First-principles data

crystal	symmetry	case	functional	result
trigonal CrCdSTe	P3m1, no. 156	-	DFT-PBE	average DOS within approximately ±0.2 eV of the Fermi level 0.556 states/eV per atom; average electron speed at the Fermi level 3.456 10⁵ m/s; spin polarization P close to the Fermi level 0.59 %; highest spin magnetic moment among all atomic sites 2.980 Bohr magnetons
rhombohedral ScTiC<sub>2</sub>	R-3m, no. 166	+1% uniaxial strain along [0001]	RPBE	average DOS within approximately ±0.2 eV of the Fermi level 0.431 states/eV per atom; average electron speed at the Fermi level 5.637 10⁵ m/s